When an O atom (bonded to 1 In and 2 Zn; 3.32 Å from the defect) at interstitial H (charge +1; as a hydroxyl; nearest metals Zn at 2.5 Å, Zn at 2.6 Å, Zn at 2.6 Å, In at 2.7 Å and In at 3.2 Å) in reduced-density amorphous InGaZnO₄ (ρ = 5.24 g cm⁻³) is calculated with HSE06 on r2SCAN geometries (remark: such values missed their lab check; a learned potential made the glass; includes a lasting rearrangement of the glass), the quadrupole coupling C_Q of ¹⁷O is 5.19 MHz. We ran r2SCAN+rVV10 on one He atom in vitreous SiO₂ (at the TS, bottleneck of one cell, ring = 7 Si + 7 O, d(bottleneck center–nearest atom) = 2.29 Å in the unperturbed host, guest–host d_min = 2.38 Å for He···O) (remark: a learned potential made the glass) and found that its Bader charge of He is -0.02 e, its largest displacement of an atom of the glass is 0.12 Å and its strain energy of the glass is 0.03 eV.